We ran rVV10 on Al5GaTe6 (Cm) and found that its hole mass (harmonic mean over directions) is 0.431 m_e, its shear modulus (Hill average) is 13.73 GPa, its Young's modulus (Hill average) is 34.68 GPa, its highest zone-centre vibration of the computed cell is 415.2 cm⁻¹, its energy of mixing from GaTe and AlTe in the C2/m structure is -2.994 meV/atom and its Poisson's ratio (Hill average) is 0.263.
We ran r²SCAN+rVV10 on PbSe6Si2Sn (P312) and found that its lowest optical phonon at the zone centre (negative if imaginary) is 34.32 cm⁻¹.
We ran HSE12s on AlNi5 (Cmmm) (remark: doubtful: the cell isn't fully relaxed) and found that its computed band gap is 0.00 eV.
We ran r²SCAN+SOC on N2TiW2Zr (Amm2) and found that its volume is 13.2 Å³/atom.
When Ag5BrI4 (I4/mmm) is calculated with PET-MAD-S 1.6 (machine-learned potential), the elastic constant C44 is 7.98 GPa, the Poisson's ratio (Hill average) is 0.366, the longitudinal speed of sound in a polycrystal is 2.750 km/s, the transverse speed of sound in a polycrystal is 1.263 km/s and the elastic Debye temperature is 139.0 K.
We ran DFT-r2SCAN on Cd2CuPt3 (P-3m1) and found that its lowest optical phonon at the zone centre (negative if imaginary) is 38.00 cm⁻¹.
We ran PBEsol on HSE06 bands with spin–orbit coupling on Mg3NSb (Pm-3m) and found that its electron mobility at 300 K (mean over directions) is 430.5 cm²/(V s) and its hole mobility at 300 K (mean over directions) is 226.7 cm²/(V s).
When Al7Ru (P4/mmm) is calculated with DFT-HSE06, the density of states within about 0.2 eV of the Fermi level is 0.357 states/eV per atom.